Computed values

Compound & Symmetry & System & Method & Remark & Result \\
\hline
Sc4SbTe3S & Cm & - & GGA-PBEsol & - & volume 25 Å³ per atom \\
ZrTiPt2Pd4 & P4/mmm & - & r2SCAN+SOC & - & volume 15 Å³ per atom \\
Fr2RbLuF6 & Fm-3m & (110) face, 6.8 Å thick film & vdW-DF2 & doubtful: it includes the strain energy of another functional's geometry & surface energy 0.3 J/m² \\
MgZn4Se4Te & Imm2 & - & SevenNet-0 (machine-learned potential) & - & volume 25 Å³ per atom \\
Ti2CN & P-1 & - & r²SCAN & - & lattice constant a 3.026 Å; lattice constant b 5.240 Å; lattice constant c 7.999 Å \\
Fe4Ni5 & I4/mmm & (100) face, 11.3 Å thick film & HISS & - & net magnetic moment 1.9 μB per atom \\
Ag2SiS3 & P21/c & Pt substituting for Ag (4-fold site), 12.5% Pt & HSE & - & lattice constant a 6.626 Å; lattice constant b 6.952 Å; lattice constant c 13.00 Å; mean distance from the doped site to its 4 nearest neighbours 2.476 Å; change in volume per atom 1.158 % \\
CaBi2O4 & C2/m & (001) face, 12.2 Å thick film & DFT-LDA & - & ionization potential 5.9 eV \\
B2 TiRu & Pm-3m & Fe substituting for Ru, 1 in 16 & r2SCAN+rVV10 & - & density of states within about 0.4 eV of the Fermi level 0.252 states/eV per atom \\
BaPdGe2 & R-3m & (11-20) face, 12.8 Å thick film & HSE12s & doubtful: it includes the strain energy of another functional's geometry & surface energy 0.7 J/m² \\
4Hc-tantalum diselenide & P6_3mc & C incorporated on the Se sublattice (site 1 of 4), 1 out of 24 & BEEF-vdW & doubtful: it includes the strain energy of another functional's geometry & substitution energy 2.4 eV \\
SrCu2SiS4 & I-42m & (100) face, 9.2 Å thick film & HSE & - & ionization potential 5.7 eV \\